Computed values

With HSE06 on r2SCAN geometries, we obtain for an O atom (bonded to 1 In, 1 Ga and 2 Zn; 3.78 Å from the defect) at interstitial H (charge +1; as a hydroxyl; nearest metals Zn at 2.3 Å, Ga at 2.4 Å, In at 2.5 Å, In at 2.8 Å and Zn at 3.0 Å) in amorphous InGaZnO$_4$ quenched at 3 K/ps (remark: such values missed their lab check; a learned potential made the glass; includes a lasting rearrangement of the glass) an oxygen-17 quadrupolar coupling C_Q of -2.69 MHz.